Computed values

crystal, space group, functional, volume [Å³/atom]
tetragonal BaBr₂Cl₄, I422, r2SCAN, 32.6